First-principles data

Crystal & Case & Method & Remark & Result \\
\hline
bare W(110) slab & Cl atom (in Cl3W; bonded to W, and to W of the surface) of reacted WCl5 (split into Cl3W (on W) and 2 × Cl (on W)), θ = 0.88 nm⁻² & r2SCAN+rVV10 & other products may be lower & bond distance R(Cl–W) 2.35 angstrom; Cl(adsorbate)-W(surface) bond distance 2.52 angstrom; z coordinate relative to the highest non-hydrogen atom of the slab without adsorbate 2.6 angstrom \\
bare Mo(110) slab & Cl atom (in Cl4W; bonded to W, and to 3 Mo of the surface) of the adsorbed product of the step WCl5 → WCl4* + Cl*, θ = 0.89 nm⁻² & r2SCAN+rVV10 & the product may have lower forms & bond distance R(Cl–W) 2.57 angstrom; shortest Cl–Mo_surf bond distance 2.53 angstrom; d_max(Cl–Mo) to the surface 2.87 angstrom; z coordinate relative to the highest non-hydrogen atom of the slab without adsorbate 2.2 angstrom \\